First-principles data

| compound | space group | system | method | result |
|---|---|---|---|---|
| ErRe2 | P63/mmc | - | r2SCAN | ωp 4.11 eV; rms Fermi velocity ⟨v_F²⟩^(1/2) 4.15 ×10⁵ m/s; product of resistivity and mean free path 13.1 ×10⁻¹⁶ Ω m²; minimum plasma frequency 3.93 eV; Drude plasma energy (maximum over directions) 4.45 eV; ρλ product along the best axis 10.9 ×10⁻¹⁶ Ω m² |
| Mg2SiSe4 | Pnma | - | r2SCAN | B0 49 GPa |
| CdTl2Cs2F6 | C2/m | - | r2SCAN | electron effective mass mn* (density of states) 1.4 mₑ; effective density of states in the conduction band at 300 K 4.1e+19 cm^-3; energy separation to the next conduction band 0.45 eV; effective hole mass 4.4 mₑ; m*_DOS,h 5.3 mₑ; effective density of states in the valence band at 300 K 3.1e+20 cm^-3 |
| CuCaSr | C2/m | - | r2SCAN | magnitude of the Ca quadrupole coupling constant 0.655 MHz; highest-frequency Ca NQR line 0.139 MHz; Cu-site Vzz -2.92 ×10²¹ V/m²; Cu quadrupolar asymmetry parameter ηQ 0.72; magnitude of the Cu quadrupole coupling constant 15.5 MHz; highest-frequency Cu NQR line 8.42 MHz |
| Na2Mn2S3 | C2/c | - | r2SCAN | electron effective mass mn* (density of states) 4.7 mₑ; effective density of states in the conduction band at 300 K 2.5e+20 cm^-3; splitting between the lowest CB and the next like-spin CB 0.00 eV; effective hole mass 3.7 mₑ; m*_DOS,h 4.1 mₑ; effective density of states in the valence band at 300 K 2.1e+20 cm^-3 |
| Ba2Ca3Au4 | P21/c | - | r2SCAN | closest Au–Au contact distance 2.98 Å; minimum calcium–gold bond distance d_min 3.07 Å; minimum barium–gold bond distance d_min 3.36 Å |
| Am2O5C | Cmcm | - | r2SCAN | local magnetic moment on Am 5.41 μB |
| Li4Tb3SbS8 | R-3m | - | r²SCAN shifted to the HSE06 gap | refractive index for 589 nm light polarised normal to the c axis 2.83; n (E ∥ c, λ = 589 nm) 2.62 |
| AuNi4Tm | F-43m | 197Au Mössbauer effect | r2SCAN | quadrupolar splitting for Au 0.00 mm/s |
| Cu7O20Te2S2 | P-1 | - | r2SCAN | net spin magnetisation including spin-orbit coupling 1.00 μB per formula unit |
| SnInMg2La | Cmcm | - | r2SCAN | imaginary part of the dielectric constant due to interband transitions at 0.5 eV 37; imaginary part of the dielectric constant due to interband transitions at 0.75 eV 45; imaginary part of the dielectric constant due to interband transitions at 1 eV 57; imaginary part of the dielectric constant due to interband transitions at 1.25 eV 53; imaginary part of the dielectric constant due to interband transitions at 1.5 eV 35; imaginary part of the dielectric constant due to interband transitions at 2 eV 24 |
| PtNiLa | P-6m2 | - | r2SCAN | occupation n_5d per La atom 2.1; normalized first moment of the occupied La 5d projected density of states about EF -2.96 eV; occupation n_4f per La atom 0.2; normalized first moment of the occupied La 4f projected density of states about EF -2.37 eV; occupation n_3d per Ni atom 8.8; normalized first moment of the occupied Ni 3d projected density of states about EF -1.88 eV |